DFT results

## Mg14AgSb (space group P-6m2), neutral Mg vacancy (next to 2 Ag and 10 Mg), 32-atom cell, from the pure elements
DFT (PBEsol) results
remark: doubtful
defect formation energy: 0.7 eV